First-principles data

- w-BN [P6₃mc], Ga incorporated on the B sublattice, substitution level 1/36: LDA (remark: doubtful: it includes the strain energy of another functional's geometry) ΔE_sub 4.7 eV
- Ni [Fm-3m], Rh substituting for Ni, 1 in 27: PBEsol mean density of states in a window of roughly ±0.4 eV centred on EF 1.491 states/eV per atom, spin polarization around the Fermi energy -63.01 %, maximum local spin moment 0.700 μ_B
- HfPt₃Se₅Te₃ [P3m1], S incorporated on the Te sublattice (site 2 of 3), substitution level 1/9: rVV10 mean density of states in a window of roughly ±0.4 eV centred on EF 0.331 states/eV per atom
- Ca₂SnO₄ [Pbam], Ag incorporated on the Ca sublattice, substitution level 1/8: MS1 total spin magnetic moment of the cell 1 μ_B, maximum local spin moment 0.424 μ_B
- (110)-oriented Mg₂AuAg surface [Fm3̄m], 13.8 Å slab: HSE06 (remark: doubtful: it includes the strain energy of another functional's geometry) specific surface energy 0.9 J m⁻²
- V₂Al₃ [C2/m], neutral Al antisite on the vanadium site, V-rich case, periodic cell with 30 atoms: mBEEF (remark: doubtful: it includes the strain energy of another functional's geometry) formation energy 1.1 eV
- (101)-oriented Zr₂Ta₂Rh surface [I4/mmm], 13.0 Å slab: PBEsol specific surface energy 2.4 J m⁻²
- Al₄PAsSb₂ [Amm2], Se incorporated on the P sublattice, substitution level 1/4: HSE06 computed largest gap near EF 0.952 eV, computed highest occupied to lowest unoccupied eigenvalue gap 0.000 eV
- PbSnSSe [Cm], Te incorporated on the Se sublattice (next to 2 Pb and 3 Sn), substitution level 1/6: r2SCAN+rVV10 lattice parameter along the a axis 14.62 angstrom, b 4.167 angstrom, lattice parameter c 8.891 angstrom, doped-site bond distance d_avg, averaged over the 5 nearest neighbours 3.129 angstrom, ΔV/V (per-atom volumes) 1.940 %
- Al₅Ge [Cmmm], neutral Ge antisite on the Al site (site 3 of 3), Al-rich case, periodic cell with 36 atoms: r2SCAN+rVV10 (remark: doubtful: it includes the strain energy of another functional's geometry) formation energy -0.1 eV
- Ca4O3F2 [C2/m], N substituting for O (6-fold site), 1 in 9: MACE-MPA-0 (machine-learned potential) ΔE_sub 5.4 eV
- In₅As₂Sb₃ [Cm], neutral In antisite on the Sb site (site 1 of 2), 30-atom cell, μi = μi(pure element): BEEF-vdW (remark: doubtful: it includes the strain energy of another functional's geometry) formation energy 1.4 eV